{"compound": "C1 Rh1 V2", "space_group": "No. 166", "method": "PBEsol", "calculated VBM–CBM gap [eV]": 0.00}
{"compound": "DyPdBi", "space_group": "F-43m", "method": "PBEsol", "remark": "not the ground state", "minimum optical phonon frequency ω_min at the Γ point (imaginary modes negative) [1/cm]": 116.5}
{"compound": "Ag1 Y1 Zn4", "space_group": "No. 216", "method": "WC", "cell volume per atom [Å³/atom]": 16.7}
{"compound": "La1 Li2 O4 Rh1", "space_group": "No. 10", "method": "PBEsol", "m_h* (harmonic average over directions) [mₑ]": 3.603, "VRH shear modulus G [GPa]": 38.34, "Young's modulus (Voigt–Reuss–Hill average) [GPa]": 100.8, "ν_H": 0.314, "longitudinal wave velocity of the polycrystalline aggregate [km s⁻¹]": 4.931}
{"compound": "As1 Bi1 O1 Zn1", "space_group": "No. 166", "method": "SevenNet-0 (machine-learned potential)", "B_0 [GPa]": 73}
{"compound": "Al1 Bi1 O6 Sr2", "space_group": "No. 87", "method": "r2SCAN0", "calculated minimum direct band gap [eV]": 3.559}
{"compound": "Sr2Pd3In", "space_group": "R-3m", "method": "r2SCAN", "remark": "without LO-TO splitting", "ω_max(Γ) [1/cm]": 198}
{"compound": "CdI2-type vanadium ditelluride", "system": "-4.5% biaxial strain in the (0001) plane, other dimensions held", "method": "LDA", "magnetization M [Bohr magnetons per atom]": 0.00}
{"compound": "Al3 As2 In1 N2", "space_group": "No. 156", "method": "r2SCAN", "remark": "without LO-TO splitting", "ω_max(Γ) [1/cm]": 703}
{"compound": "Cu2 O3 S1 Sc2", "space_group": "No. 8", "method": "HSE06", "calculated minimum direct band gap [eV]": 2.705}
{"compound": "Cu1 Mg1 O2", "space_group": "No. 67", "system": "+3% uniaxial strain along [010]", "method": "HSE06", "calculated VBM–CBM gap [eV]": 0.00}
{"compound": "Cr2 V1", "space_group": "No. 227", "method": "r2SCAN", "cell volume per atom [Å³/atom]": 12.3}
{"compound": "As3 In7 N3 Sb1", "space_group": "No. 44", "system": "-2.4% uniaxial strain along [001], other dimensions held", "method": "r2SCAN", "remark": "without LO-TO splitting", "ω_max(Γ) [1/cm]": 506}
{"compound": "Al1 In2 N3", "space_group": "No. 36", "method": "r2SCAN", "cell volume per atom [Å³/atom]": 13.6}
{"compound": "Ba2 Br2 Hg1 O2", "space_group": "No. 12", "method": "PBEsol", "static dielectric constant ε_0": 10.6}
{"compound": "Ir1 Sc1 Si1", "space_group": "No. 189", "method": "PBEsol", "electronic density of states near the Fermi level (within about 0.2 eV) [states/eV per atom]": 0.312}